According to HSE06, Sc on Hf's site next to a vacancy of O in monoclinic HfO2 (P21/c) (on the O site with 4 Hf neighbours at a mean 2.20 Å, net spin 1 μB at charge 0 and 0 μB at charge -1, in a metastable form at charge 0) (remark: the host also self-traps holes; such barriers missed their lab check, and real ones can be far lower) has a Marcus activation energy for hole capture by the defect in charge state -1 of 2.30 eV.
According to RPBE on r²SCAN geometries, interstitial Re in amorphous Cu<sub>50</sub>Ta<sub>50</sub> (largest interstitial voids as initial sites, relaxed, arithmetic mean over sites) (remark: not checked against measurements; a learned potential made the glass) has an E<sub>sol</sub> (ref. bulk Re) of 0.72 eV.
According to HSE06, the (Y<sub>Al</sub>–Hf<sub>Al</sub>) defect complex in AlN (charge 0, spin 1/2, about C1 symmetry, nucleus: Y with 5 N at 2.16 to 2.99 Å, part of the defect, 3.1 Å from the atom with the most spin) has a N↑ − N↓ in the atom's Voronoi cell of 0.217 electrons, an integrated s spin density inside the atomic PAW sphere of 0.006 electrons, a PAW-sphere p spin population of the atom of 0.073 electrons, a d contribution to the site's PAW-sphere spin magnetisation of 0.131 electrons and a f-orbital spin population in the atom's PAW sphere of 0.011 electrons.
According to r²SCAN+rVV10//rev-vdW-DF2, the reaction Ni(tmeda)Cl2* + H* → Ni(tmeda)Cl* + HCl* on Al/Ni-terminated NiAl(110) precovered with 11.0 H per nm² (1.64 nm² cell, tmeda: tetramethylethylenediamine) (remark: the same calculation in rev-vdW-DF2 missed its lab check on clean surfaces' barriers) has a barrier height from the separately adsorbed reactants of 1.77 eV.
According to r²SCAN + Boltzmann transport with a constant relaxation time, Li<sub>2</sub>Sn<sub>5</sub> (P4/mbm) (DFT-r2SCAN optimised crystal structure) (remark: this method missed its lab check on Hall coefficients for a constant mean free path; a component's sign depends on the scattering that is assumed) has a weak-field ordinary Hall coefficient at 295 K with the magnetic field along the a axis of 0.293 ×10⁻¹⁰ m³/C, a low-field ordinary Hall coefficient R<sub>H</sub> at 295 K for B ∥ c of 0.433 ×10⁻¹⁰ m³/C and a low-field ordinary Hall constant at 295 K, averaged over field directions (positive if hole-like) of 0.340 ×10⁻¹⁰ m³/C.
According to r²SCAN+rVV10, the band of the Si-O stretch of OH bonded to Si (the lower in wavenumber of 2 such; 2 modes per cell) at the reacting site after the step O-H* + SiMe3(OEt) → O-SiMe2(OEt)* + CH4 on amorphous SiO<sub>2</sub> surface carrying 4.1 × 10¹⁴ OH/cm² (slab model with a cell area of 1.5 nm²) (remark: such values missed their lab check in r2SCAN+rVV10; one small patch, and a learned potential made the glass; the product may have lower forms) has a lowest harmonic normal-mode frequency within the band of 932 cm-1, an ω<sub>harm</sub> (highest mode of the band) of 963 cm-1, a band position in the harmonic approximation with the electric vector perpendicular to the surface of 962 cm-1 and a harmonic frequency ω as probed by a surface-parallel IR field of 955 cm-1.
At the optB88-vdW on rev-vdW-DF2 geometries level, an ordered monolayer of the aminosilane C10H12F5NSi (O-H* + R-SiMe2(NMe2) → O-SiMe2R* + HNMe2, R = pentafluorophenyl) on 4H-SiC(0001) with one OH on every top-layer Si atom (3.05 molecules/nm², 2 per cell) (remark: this kind of calculation missed its lab check; on the hexagonally stacked one of this polytype's two terraces; such changes were mostly too negative; the uncoated slab has two close forms, which differ in work function) shows a work function shift relative to the uncoated surface, from the vacuum potential step in the absence of band bending of 1.04 eV.
At the HSE06 level, Co<sub>Ge</sub> in Ge (at the measured lattice, charge 0, spin 1/2, about C3v symmetry, nucleus: Co with 4 Ge at 2.35 to 2.38 Å, part of the defect and with the most spin) (remark: transition-metal guests' couplings missed their lab check; may be spin-contaminated; the orbital term is left out, and may be large) shows a ⁵⁹Co principal A value of smallest magnitude of -39.1 MHz, an intermediate-magnitude principal value of the ⁵⁹Co hyperfine tensor of -172 MHz, a principal value of A(⁵⁹Co) with the largest absolute value of -172 MHz and a core-polarisation part of A<sub>iso</sub>(⁵⁹Co) of -529 MHz.